Calculated properties

The band of the O-H stretch of weakly hydrogen-bonded OH bonded to Si (one mode per cell) at the reacting site before the step O-Hf(C5H5)(OH)2* + H2O → O-Hf(OH)3* + CpH (earlier: HfCp(NMe2)3 binds at O-H and loses NMe2 as HNMe2, then H2O replaces the grafted group's NMe2 with OH, releasing HNMe2 (twice)) on α-cristobalite SiO2(101) surface with 4.9 single silanol groups per nm² (1.6 nm² supercell) was studied in r2SCAN+rVV10, where its mean length of the stretching bonds equals 0.970 Å, its Cartesian force constant between the bond's two atoms (along the bond) equals 46.2 eV/Å² and its hydrogen-bond length from H to O equals 2.24 Å.